crystal, symmetry, system, theory, remark, result, observed
Au4Ag7, P-6m2, -, r2SCAN+D3(BJ), -, density of states within about 0.4 eV of the Fermi level 0.272 states/eV per atom, -
C3N2H4I, C2/m, "sheet, 2 layers", HSE06+D3, -, theoretical band gap 3.7 eV, -
ordered GaP0.5Sb0.5, I-42d, "(110) facet, 8.2 Å film", HSE06, -, theoretical smallest direct gap 1.991 eV, -
Cu3ZnAl2, Imma, -, r2SCAN+rVV10, -, density of states within about 0.4 eV of the Fermi level 0.168 states/eV per atom, -
TaPtSe5, Cmcm, "sheet, 1 layer", HSE06+D3(BJ), -, work function 5.7 eV, -
Pd2Au3Sn2, C2/m, "(010) facet, 8.7 Å film", vdW-DF3-opt2, doubtful, density of states within about 0.2 eV of the Fermi level 0.385 states/eV per atom, -
Co2PtNi, P4/mmm, "Co_{Pt}× defect, 32-atom cell, from the pure elements", r2SCAN, -, formation energy 0.6 eV, -
Cu2HgSnS2Te2, Fmm2, -, r2SCAN+SOC, -, density of states within about 0.4 eV of the Fermi level 0.139 states/eV per atom, -
LaIrSiN, P4/nmm, "Sb substituting for Ir, 1 in 8", PBEsol, -, substitution energy 3.5 eV, -
MnCo4Ni8, C2/m, "(100) facet, 3.9 Å film", PBEsol, -, density of states within about 0.2 eV of the Fermi level 1.613 states/eV per atom; spin polarisation near the Fermi level -65.98 %; largest spin moment on one atom 2.922 μB, -
Hf2TaSe6, C2/m, -, rev-vdW-DF2, -, volume 25 Å³ per atom, -
BaSr2Au6, P6/mmm, -, PET-OMat-S (machine-learned potential), -, lowest optical phonon at the zone centre (negative if imaginary) 33.33 cm⁻¹, -
Pt2NiCu2Al7, Cm, "V_{Cu}× defect (next to 5 Al and 3 Ni), 36-atom cell, from the pure elements", HSE06, doubtful: it includes the strain energy of another functional's geometry, formation energy 0.2 eV, -
Ti2CSi, P6_3/mmc, "C_{i}× defect, 32-atom cell", HSE06, -, density of states within about 0.4 eV of the Fermi level 0.276 states/eV per atom, -
YScO3, Pnma, "(001) surface, 10.8 Å film", r2SCAN+D3(BJ), -, electron affinity 1.8 eV, -
LiScTi2O6, Pmc2_1, -, vdW-DF, doubtful: it includes the strain energy of another functional's geometry, formation energy -3.4 eV per atom, -
Ta3Nb4C7, R-3m, "P_{C} defect (site 2 of 4), 4.76% P", r2SCAN, -, density of states within about 0.4 eV of the Fermi level 0.333 states/eV per atom, -
Ti3Ta4NbC4, P3m1, "Sc_{Ti} defect (site 1 of 3), 16.7% Sc", HSE06, -, density of states within about 0.4 eV of the Fermi level 0.465 states/eV per atom, -
La3IrPd2Sn3, P-62m, "Pd_{La}× defect, 27-atom cell", AM05, -, density of states within about 0.4 eV of the Fermi level 0.553 states/eV per atom, -
ordered In0.5Ga0.5Se0.75S0.25, Fmm2, -, r2SCAN, doubtful: the cell and its end members may not have kept one structure, energy of mixing from InGaSe2 and InGaS2 in the I4/mcm structure 2.536 meV/atom, -
chalcopyrite CdSnP2, -, -, r2SCAN, -, formation energy -0.2 eV per atom, formation enthalpy = -89.8 kJ/mol
Hf2Zr3C2N3, Cm, "V_{Zr}× defect (next to 3 C and 3 N), 30-atom cell, from the pure elements", r2SCAN-L, doubtful: it includes the strain energy of another functional's geometry, formation energy 5.0 eV, -
Ga2S3, I41md, -, HISS, -, theoretical widest gap near the Fermi level 4.242 eV; theoretical gap between filled and empty levels 4.242 eV, "Ga2S3 (α): band gap = 3.42 eV (77 K, transmission and reflectivity)"
SrCuO2, Cmcm, "Sb substituting for Cu, 1 in 8", BEEF-vdW, -, density of states within about 0.4 eV of the Fermi level 0.233 states/eV per atom, -